Fe₃B₂ (Immm) by DFT (r2SCAN) -> volume 9.0 Å³/atom
Cs3BSe3O12 (P21/c) by DFT (r2SCAN) -> volume 18.9 Å³/atom
Sr₃AlN₃ (P2₁/c) by DFT (r2SCAN) -> volume 17.0 Å³/atom
La₄Ag₂N (C2/m) by DFT (r2SCAN) -> volume 27.1 Å³/atom
SrCaPt₂Sn₄ (Amm2) by DFT (r2SCAN) -> volume 24.1 Å³/atom
KCoS₂ (P3̄m1) by DFT (r2SCAN) -> volume 18.4 Å³/atom
NaYPuBr₆ (P3̄1c) by r2SCAN+U -> volume 34.2 Å³/atom
Pu₂Ir₃Zn (R3̄m) by DFT (r2SCAN) -> volume 17.8 Å³/atom